CsCl-type TlBr (Pm-3m): calculated and measured properties

### Poisson's ratio
| source | value | notes |
|---|---|---|
| MS2 | 0.315 | calculated |
| HSE | 0.326 | calculated |
| SCAN | 0.322 | calculated |
| GGA-PBEsol | 0.321 | calculated |
| optB86b-vdW | 0.307 | calculated |
| r²SCAN | 0.317 | calculated |
| AM05 | 0.317 | calculated |
| HSEsol | 0.318 | calculated |
| vdW-DF3-opt2 | 0.31 | calculated |
| rVV10 | 0.327 | calculated |
| revPBE | 0.353 | calculated |
| GGA-PBE | 0.332 | calculated |
| vdW-DF2 | 0.337 | calculated |
| DFT-LDA | 0.327 | calculated |
| measured | 0.33 | - |
| measured | 0.32 | - |

### Electronic dielectric constant
| source | value | notes |
|---|---|---|
| GGA-PBEsol | 6.63 | calculated |
| r²SCAN+rVV10 shifted to the HSE06 gap | 5.77 | calculated |
| HSE06+D3 | 5.62 | calculated |
| DFT-LDA | 7.2 | calculated |
| revPBE | 5.13 | calculated |
| r²SCANh | 5.26 | calculated |
| r²SCAN0 | 5 | calculated |
| r²SCAN with spin-orbit coupling, by independent particles and with the shift to HSE06's gap, on the r²SCAN+rVV10 structure | 6.01 | calculated |
| PBE0 | 5.09 | calculated |
| BLYP | 5.05 | calculated |
| HSE | 5.14 | calculated |
| RPBE | 4.93 | calculated |
| r²SCAN | 5.67 | calculated |
| GGA-PBE | 5.7 | calculated |
| measured | 5.4 | square of refractive index |
| measured | 5.34 | cubic |
| measured | 5.41 | CsCl type |
| measured | 5.64 | low temperature |

### TO phonon
| source | value | notes |
|---|---|---|
| optB86b-vdW | 43.6 cm⁻¹ | calculated |
| SCAN | 32.8 cm⁻¹ | calculated |
| r²SCAN0 | 32.2 cm⁻¹ | calculated |
| r²SCANh | 33 cm⁻¹ | calculated |
| HSEsol | 35.7 cm⁻¹ | calculated |
| revTPSS | 45.1 cm⁻¹ | calculated |
| rVV10 | 45 cm⁻¹ | calculated |
| r²SCAN+rVV10 | 44.8 cm⁻¹ | calculated |
| PBE0 | 23 cm⁻¹ | calculated |
| GGA-PBEsol | 38.3 cm⁻¹ | calculated |
| PET-OMAD, harmonic, on a structure that the potential relaxed and DFT didn't | 39.4 cm⁻¹ | calculated |
| DFT-LDA | 47.1 cm⁻¹ | calculated |
| r²SCAN | 33.4 cm⁻¹ | calculated |
| vdW-DF2 | 31.1 cm⁻¹ | calculated |
| measured | 5.6 meV, or 45.2 cm⁻¹ | CsCl type, 4 K |
| measured | 43 cm⁻¹ | infrared reflectivity oscillator fit |

### Band gap
| source | value | notes |
|---|---|---|
| AM05 | 1.80 eV | calculated |
| r²SCAN with spin-orbit coupling, on the r²SCAN+rVV10 structure | 1.46 eV | calculated |
| DFT-LDA | 1.36 eV | calculated |
| B3LYP, on the r²SCAN+rVV10 structure | 2.97 eV | calculated |
| HISS, on the r²SCAN+rVV10 structure | 2.68 eV | calculated |
| rev-vdW-DF2 | 1.81 eV | calculated |
| PBE0 | 2.97 eV | calculated |
| revTPSS | 1.87 eV | calculated |
| GW (G0W0@HSE06) | 3.49 eV | calculated |
| LC-ωPBE, on the r²SCAN+rVV10 structure | 6.65 eV | calculated |
| HSE | 2.59 eV | calculated |
| GGA-PBE | 1.98 eV | calculated |
| GW (G0W0@PBE) | 3.10 eV | calculated |
| B3LYP | 2.79 eV | calculated |
| measured | 2.68 eV | CsCl type, indirect |
| measured | 2.8 eV | - |
| measured | 2.66 eV | CsCl structure, 4.2 K, indirect, X6+ to R6- |

### Electron mass
| source | value | notes |
|---|---|---|
| GGA-PBEsol | 0.174 m_e | calculated |
| GGA-PBE | 0.184 m_e | calculated |
| r²SCAN+rVV10 | 0.22 m_e | calculated |
| MS2 | 0.203 m_e | calculated |
| HSE | 0.219 m_e | calculated |
| WC | 0.174 m_e | calculated |
| DFT-LDA | 0.152 m_e | calculated |
| MS0 | 0.23 m_e | calculated |
| r²SCAN | 0.22 m_e | calculated |
| PW91 | 0.179 m_e | calculated |
| optB86b-vdW | 0.196 m_e | calculated |
| GLLB-SC | 0.251 m_e | calculated |
| measured | 0.525 m_e | CsCl structure, polaron mass, R point |
| measured | 0.5 m_e | cubic, polaron |

### Young's modulus
| source | value | notes |
|---|---|---|
| rev-vdW-DF2 | 28.2 GPa | calculated |
| HSE | 21.3 GPa | calculated |
| r²SCAN | 27 GPa | calculated |
| vdW-DF2 | 19.9 GPa | calculated |
| PBE0 | 22.2 GPa | calculated |
| r²SCAN+D3 | 29.9 GPa | calculated |
| r²SCAN+rVV10 | 32 GPa | calculated |
| GGA-PBEsol | 29.53 GPa | calculated |
| GGA-PBE | 20 GPa | calculated |
| HSE06+D3 | 30.5 GPa | calculated |
| DFT-LDA | 34.8 GPa | calculated |
| BEEF-vdW | 19 GPa | calculated |
| PET-MAD-S 1.6 (machine-learned potential) | 21.29 GPa | calculated |
| SCAN | 28.1 GPa | calculated |
| measured | 24 GPa | - |
| measured | 23 GPa | - |

### Lattice constant a
| source | value | notes |
|---|---|---|
| OFR2 | 3.928 Å | calculated |
| HSEsol | 3.932 Å | calculated |
| r²SCAN+D3 | 3.962 Å | calculated |
| HSE06+D3 | 3.929 Å | calculated |
| DFT-LDA | 3.839 Å | calculated |
| HSE | 4.034 Å | calculated |
| r²SCAN-L | 4.007 Å | calculated |
| GGA-PBEsol | 3.908 Å | calculated |
| r²SCAN0 | 3.998 Å | calculated |
| GGA-PBE | 4.052 Å | calculated |
| AM05 | 3.969 Å | calculated |
| r²SCAN | 3.996 Å | calculated |
| PBE0 | 4.027 Å | calculated |
| LAK | 4.089 Å | calculated |
| measured | 3.978 Å | cubic |
| measured | 3.97 Å | cubic |

### LO phonon
| source | value | notes |
|---|---|---|
| B3LYP | 96.9 cm⁻¹ | calculated |
| BLYP | 90.3 cm⁻¹ | calculated |
| r²SCAN+D4 | 109 cm⁻¹ | calculated |
| PBE0 | 106 cm⁻¹ | calculated |
| GGA-PBE | 99.3 cm⁻¹ | calculated |
| r²SCANh | 110 cm⁻¹ | calculated |
| HSE06+D3 | 115 cm⁻¹ | calculated |
| DFT-LDA | 113 cm⁻¹ | calculated |
| GGA-PBEsol | 108 cm⁻¹ | calculated |
| r²SCAN | 109 cm⁻¹ | calculated |
| RPBE | 89.9 cm⁻¹ | calculated |
| r²SCAN+rVV10 | 114 cm⁻¹ | calculated |
| HSE | 104 cm⁻¹ | calculated |
| r²SCAN+D3 | 112 cm⁻¹ | calculated |
| measured | 101 cm⁻¹ | infrared reflectivity oscillator fit |

### C11
| source | value | notes |
|---|---|---|
| PBE0 | 38.2 GPa | calculated |
| rVV10 | 43.5 GPa | calculated |
| revPBE | 30.1 GPa | calculated |
| PET-MAD-S 1.6 (machine-learned potential) | 38.1 GPa | calculated |
| GGA-PBEsol | 43.87 GPa | calculated |
| BEEF-vdW | 32.3 GPa | calculated |
| DFT-LDA | 50.4 GPa | calculated |
| GGA-PBE | 35.8 GPa | calculated |
| r²SCAN | 42.2 GPa | calculated |
| HSE | 37.5 GPa | calculated |
| HSE06+D3 | 42.6 GPa | calculated |
| vdW-DF3-opt2 | 42.6 GPa | calculated |
| SCAN | 45.5 GPa | calculated |
| optB86b-vdW | 42.4 GPa | calculated |
| measured | 37.6 GPa | cubic, single crystal, 298 K |

### Transverse speed of sound
| source | value | notes |
|---|---|---|
| rev-vdW-DF2 | 1.2 km/s | calculated |
| BLYP | 0.786 km/s | calculated |
| GGA-PBEsol | 1.189 km/s | calculated |
| revPBE | 0.846 km/s | calculated |
| r²SCAN | 1.173 km/s | calculated |
| rVV10 | 1.2 km/s | calculated |
| DFT-LDA | 1.25 km/s | calculated |
| GGA-PBE | 1.03 km/s | calculated |
| optB86b-vdW | 1.22 km/s | calculated |
| r²SCAN+rVV10 | 1.26 km/s | calculated |
| BEEF-vdW | 1.04 km/s | calculated |
| vdW-DF2 | 1.06 km/s | calculated |
| optB88-vdW | 1.19 km/s | calculated |
| LAK | 1.14 km/s | calculated |
| measured | 1.096 km/s | CsCl type, single crystal, 298 K, Hill average of single-crystal constants, ultrasonic pulse |